DFT results

crystal; symmetry; case; functional; remark; result
Ag₂AuSn₂; P3m1; pressurized to 3 GPa; DFT (PBEsol); doubtful: the cells may differ in a second way, such as a distortion that only some of them made, so their differences needn't come from the stated change; lowest optical phonon at the zone centre (negative if imaginary) 40.91 cm⁻¹
H₂InIBr₄; P1; -; rVV10; -; bulk modulus 9 GPa